Computed values

When RuAl (space group Pm-3m) is calculated with PBEsol on rescaled r²SCAN geometries (remark: not checked against measurements), the bulk ballistic conductance per area at 300 K (along [011]) is 1.37 ×10¹⁵ S/m².
When ruthenium (space group P6<sub>3</sub>/mmc, hexagonal) is calculated with PBEsol on rescaled r²SCAN geometries (remark: not checked against measurements), the bulk ballistic conductance per area at 300 K (along [1-210]) is 1.47 ×10¹⁵ S/m².
When trimolybdenum silicide (space group Pm-3n, cubic) is calculated with r²SCAN (remark: not checked against measurements), the bulk ballistic conductance per area at 300 K (along [1-21]) is 0.793 ×10¹⁵ S/m².
We ran r²SCAN on copper (space group Fm-3m, cubic) (remark: not checked against measurements) and found that its bulk ballistic conductance per area at 300 K (along [1-10]) is 1.17 ×10¹⁵ S/m².